Simulation summary

Within r2SCAN, MnPt5Ga (P4/mmm) is found to have a formation energy from the elements of -0.47 eV atom⁻¹.

Np2N (P-3m1) was studied in r2SCAN, where its formation energy from the elements equals -1.03 eV atom⁻¹.